| Formula | Case | Method | Remark | Result |
|---|---|---|---|---|
| 5-layer stack of BN in Ab Bc Cb Ac Cb stacking | atomic planes listed from the bottom, A/B/C for anions and a/b/c for cations | HSE06 on r2SCAN+rVV10 geometries | not checked against measurements | mean electrostatic potential at layer 2's atoms minus layer 1's (from the bottom) 132.2 mV; mean electrostatic potential at layer 3's atoms minus layer 2's (from the bottom) 0.8 mV; mean electrostatic potential at layer 4's atoms minus layer 3's (from the bottom) -114.7 mV; mean electrostatic potential at layer 5's atoms minus layer 4's (from the bottom) 88.8 mV |
| 5-layer stack of WS2 in AbA BcB CbC BaB AcA stacking | atomic planes listed from the bottom, A/B/C for anions and a/b/c for cations | r2SCAN+rVV10 | not checked against measurements | mean electrostatic potential at layer 2's atoms minus layer 1's (from the bottom) -46.8 mV; electron transfer upward from layer 1 to layer 2 1.65 ×10¹² cm⁻²; mean electrostatic potential at layer 3's atoms minus layer 2's (from the bottom) 0.0 mV; electron transfer upward from layer 2 to layer 3 -0.05 ×10¹² cm⁻²; mean electrostatic potential at layer 4's atoms minus layer 3's (from the bottom) -55.0 mV; electron transfer upward from layer 3 to layer 4 1.68 ×10¹² cm⁻² |